Crystal; Symmetry; Case; experiment; Method; Remark; Highest zone-center phonon frequency [cm-1]
MnAu4; #87; -; -; r²SCAN; without LO-TO splitting; 159
CdZnGeS4; I-4; -; -; GGA-PBEsol; without LO-TO splitting; 386
PbZnSSe; #186; at 1 GPa; -; rVV10; without LO-TO splitting; 241
ordered In0.4Ga0.4Al0.2As; #119; -; -; PET-OMat-S (machine-learned potential); without LO-TO splitting; 347
TiMo3; #71; -; -; r²SCAN; without LO-TO splitting; 302
Al3Ru2; #164; on the lattice of Al3Ni2; -; HSE; without LO-TO splitting; 444
Al5P2As2Bi; R3m; -0.5% biaxial strain in the (0001) plane; -; GGA-PBEsol; without LO-TO splitting; 429
zinc-blende AlP; #216; +2% uniaxial strain along [110]; unstrained AlP (F-43m): zone-centre TO phonon = 440 cm⁻¹ (300 K); r²SCAN; without LO-TO splitting; 439